Calculated properties

| Formula | Case | Functional | Result |
|---|---|---|---|
| the transition state of the gas-phase protolysis MnCp2 + HI → MnCpI + CpH | sextet path | ωB97X-D3(BJ) | imag. freq. (abs. value) 59 cm⁻¹; Hirshfeld charge of the first reactant fragment -0.09 e; sum of atomic spin populations over the first reactant 4.93 |
| the transition state of the gas-phase addition MoO2Br2 + H2S → MoO(OH)(SH)Br2 | singlet path | ωB97X-D3(BJ) | imag. freq. (abs. value) 1539 cm⁻¹; Hirshfeld charge of the first reactant fragment -0.08 e |
| transition state of the gas-phase ligand exchange Cu(acac)2 + Al(C2H5)3 → Cu(C2H5)(acac) + Al(C2H5)2(acac) | doublet path, step 1 of 2; acac: acetylacetonate | ωB97X-D3(BJ) | imag. freq. (abs. value) 109 cm⁻¹; d(Cu–Al) of the additional bond between the reactants 2.57 Å; Mayer bond index of the additional Cu–Al bond joining the two reactants 0.17; d(O–Al) of the additional bond between the reactants 2.28 Å; Mayer bond index of the additional O–Al bond joining the two reactants 0.22; Hirshfeld charge of the first reactant fragment 0.22 e |
| transition state of the gas-phase protolysis NbH3Cp2 + HI → NbH2Cp2I + H2 | singlet path | ωB97X-D3(BJ) | imag. freq. (abs. value) 462 cm⁻¹; d(Nb–H) of the additional bond between the reactants 2.67 Å; Mayer bond index of the additional Nb–H bond joining the two reactants 0.14; Hirshfeld charge of the first reactant fragment 0.55 e |